Calculated properties

V3CrPt4 in I4/mmm / PBEsol (remark: doubtful) / density: 14.96 g/cm³ / mean distance to the nearest neighbour: 2.664 Å / lattice constant a: 5.329 Å / lattice constant c: 7.702 Å / mean distance from V to its 12 nearest neighbours: 2.684 Å / mean distance from Cr to its 12 nearest neighbours: 2.684 Å
Cu6AsPS4Se4 in Amm2 / SOGGA / calculated band gap: 0.0 eV
SrCaCo4Ga2B2 in C2 / MACE-MPA-0 (machine-learned potential) / volume: 15 Å³/atom
Ag4Si in Cc, substitutional Al on the Si site, 1 out of 6 / PBEsol / lattice constant a: 7.655 Å / lattice constant b: 7.654 Å / lattice constant c: 5.717 Å / mean distance from the doped site to its 8 nearest neighbours: 2.554 Å / change in volume per atom: 0.088 %